At the PET-OMat-S (machine-learned potential) level, Ba2TeCl2 [P-3m1] shows a ΔH_f of -2.4 eV atom⁻¹.
At the r²SCAN level, NbRh2 [Cmcm, orthorhombic] shows a ΔH_f of -0.5 eV atom⁻¹.
At the GGA-PBEsol level, Rb3K2AgSb2 [R-3m] shows a ΔH_f of -0.4 eV atom⁻¹.
According to MACE-MPA-0 (machine-learned potential), ordered Sn0.625Si0.375 [Pm, monoclinic] has a ΔH_f of 0.1 eV atom⁻¹.
When Mo3Si (Pm-3n) is measured, the formation enthalpy is -116.4 kJ/mol (cubic). At the PET-OMat-S (machine-learned potential) level, Cr3Si-type Mo3Si shows a ΔH_f of -0.3 eV atom⁻¹.
According to PET-MAD-S 1.6 (machine-learned potential), OsRuSb4 [P2/m, monoclinic] has a ΔH_f of -0.2 eV atom⁻¹.
At the r2SCAN+D3(BJ) level, Ti3S5Se [R3, rhombohedral] shows a ΔH_f of -1.5 eV atom⁻¹.
According to LDA, Ga3AlPSb3 [Cm, monoclinic] (remark: doubtful: it includes the strain energy of another functional's geometry) has a ΔH_f of -0.2 eV atom⁻¹.
According to r²SCAN, LaCu2Ga [R-3m] has a ΔH_f of -0.4 eV atom⁻¹.
According to PET-MAD-S 1.6 (machine-learned potential), MgCdSSe [R3m, rhombohedral] has a ΔH_f of -1.2 eV atom⁻¹.
At the GGA-PBEsol level, Rb3SbSe4 [I-43m, cubic] shows a ΔH_f of -0.8 eV atom⁻¹.
At the HSE level, LaScSi [P4/nmm, tetragonal] (remark: doubtful: it includes the strain energy of another functional's geometry) shows a ΔH_f of -0.7 eV atom⁻¹.
At the r²SCAN level, Ca4NAsTe [Cmcm, orthorhombic] shows a ΔH_f of -1.5 eV atom⁻¹.
At the WC level, BaRhCoAs2 [I-4m2] shows a ΔH_f of -0.7 eV atom⁻¹.
At the WC level, ScTaAg8 [P4/m, tetragonal] shows a ΔH_f of 0.0 eV atom⁻¹.
According to AM05, IrPtSi2 [Pmc21, orthorhombic] has a ΔH_f of -0.8 eV atom⁻¹.
According to r²SCAN, ordered CdS0.4Te0.6 [I-4m2, tetragonal] has a ΔH_f of -0.6 eV atom⁻¹.
At the GGA-PBEsol level, LaAuN [P4/nmm, tetragonal] shows a ΔH_f of -0.9 eV atom⁻¹.
According to r²SCAN, BaCa2Zn3O3S3 [R3, rhombohedral] has a ΔH_f of -2.1 eV atom⁻¹.
According to vdW-DF3-opt1, BaPdGa [P-6m2, hexagonal] has a ΔH_f of -0.6 eV atom⁻¹.
According to r²SCAN, TiAuZn [P63/mmc, hexagonal] has a ΔH_f of -0.4 eV atom⁻¹.
According to MS0, AuPd2In [P4/mmm, tetragonal] has a ΔH_f of -0.5 eV atom⁻¹.
At the MS2 level, LaPt2Mg2 [P4/mmm, tetragonal] shows a ΔH_f of -0.8 eV atom⁻¹.
At the SevenNet-0 (machine-learned potential) level, Cs3SO4Br [P-43m, cubic] shows a ΔH_f of -1.7 eV atom⁻¹.
At the GGA-PBEsol level, Hf3Co4Zn [R-3m, rhombohedral] shows a ΔH_f of -0.4 eV atom⁻¹.
According to PET-OMat-S (machine-learned potential), PdPtBr6 [R-3, rhombohedral] has a ΔH_f of -0.4 eV atom⁻¹.
At the r2SCAN+rVV10 level, LaPtIn3 [I4mm, tetragonal] shows a ΔH_f of -0.7 eV atom⁻¹.
At the LDA level, HgSc2SeTe3 [P1, triclinic] shows a ΔH_f of -0.7 eV atom⁻¹.
At the vdW-DF level, LaRh2B2C [I4/mmm, tetragonal] (remark: doubtful: it includes the strain energy of another functional's geometry) shows a ΔH_f of -0.6 eV atom⁻¹.
According to LDA, LiMgTeI [R3m, rhombohedral] has a ΔH_f of -1.2 eV atom⁻¹.
At the PET-MAD-S 1.6+D3(BJ) (machine-learned potential) level, In4GaAl3As8 [I-4m2, tetragonal] shows a ΔH_f of -0.4 eV atom⁻¹.
At the N12 level, Ti2AlAg [P4/mmm, tetragonal] shows a ΔH_f of -0.1 eV atom⁻¹.